A thin (001)-oriented layer of Sn₂AgLi₂ (≈10-Å-thick layer with the outermost Li substituted by Cd, indices in the ordered crystal's lattice basis) was studied in revPBE, where its workfunction equals 4.2 eV.

Within DFT (PBE), Ni₂SrGe₂(101) [I4/mmm] (7.7 Å thick film) is found to have a workfunction of 4.4 eV.

Within r2SCAN meta-GGA, a thin (001)-oriented layer of gold dioxide (AuO₂) (approximately 7 Å thick, with Sb on the outermost Au sites) (remark: doubtful) is found to have a workfunction of 6.1 eV.

Within DFT (PBEsol), Al₃Ga₂Sb₅(100) [C2] (4.9 Å thick film) (remark: doubtful) is found to have a workfunction of 4.5 eV.